Simulation summary

Calculations on CaZnPtGe2 [I-4m2, #119] with PET-OMAD-S (machine-learned potential) yield a lowest optical phonon at the zone centre (negative if imaginary) of 35.69 cm⁻¹.
Calculations on Ta5Pt3 [Cmmm, #65] with HSE06 yield a lowest optical phonon at the zone centre (negative if imaginary) of 57.32 cm⁻¹.
With LDA, we obtain for SnGeO4 [Pmmm] (+4.5% uniaxial strain along [100]) a lowest optical phonon at the zone centre (negative if imaginary) of 96.32 cm⁻¹.
Calculations on Sb2S2Se [R-3m, #166] (-2.25% biaxial (0001) strain at constant perpendicular cell length) with r2SCAN+D3(BJ) yield a lowest optical phonon at the zone centre (negative if imaginary) of 58.18 cm⁻¹.
Calculations on AlSb [P63/mmc] with r²SCAN yield a lowest optical phonon at the zone centre (negative if imaginary) of 111.7 cm⁻¹.
Calculations on MgY2O4 [Imma] with PBEsol yield a lowest optical phonon at the zone centre (negative if imaginary) of 101.2 cm⁻¹, a mean electronic relative permittivity of 3.905, a mean lattice thermal conductivity at 300 K of 6.350 W/(m K), a mean lattice thermal conductivity at 300 K with a single isotope of each element of 6.357 W/(m K) and a long-wavelength refractive index (mean over directions) of 1.976.
With SevenNet-l3i5 (machine-learned potential), we obtain for Ti2Pt2NiCuAl2 [P-4m2, #115] (remark: doubtful: it relaxed to a cell whose proportions differ from the given one's by over 8%) a lowest optical phonon at the zone centre (negative if imaginary) of -88.92 cm⁻¹.
With PBEsol, we obtain for KF2 [R-3m, #166] a lowest optical phonon at the zone centre (negative if imaginary) of 57.70 cm⁻¹, a mean electronic relative permittivity of 2.560 and a long-wavelength refractive index (mean over directions) of 1.600.